Computed values

Crystal  Space group  Functional  EFG tensor eigenvalue V_zz for S [×10²¹ V/m²]  Asymmetry parameter of the electric field gradient at S  Magnitude of the S quadrupole coupling constant [MHz]  Highest S NQR frequency [MHz]
TlHSO₄  P2₁/m  r2SCAN  -3.88  0.79  6.51  3.58